First-principles data

ZrAg [R-3m], neutral Zr vacancy, 32-atom cell, Zr-rich by r2SCAN meta-GGA → E_form 1.20 eV
HfSSe, neutral Hf vacancy (next to 4 S and 2 Se) in a sheet, 36-atom cell by DFT (PBE) (remark: doubtful: the moment doesn't fit the electron count, so bands are partly filled on this k-mesh) → total magnetic moment per cell 1.52 Bohr magnetons, largest single-site spin moment (m_max) 0.226 Bohr magnetons
monoclinic In2Ga4PSbAs4 [#6] by SevenNet-l3i5 (machine-learned potential) → V/N 26.1 A^3/atom
(1 1 0) rocksalt PbTe surface [#225], 11.6 Å slab by revPBE → electron affinity χ 4.12 eV [experiment: PbTe (Fm-3m): electron affinity = 4.6 eV]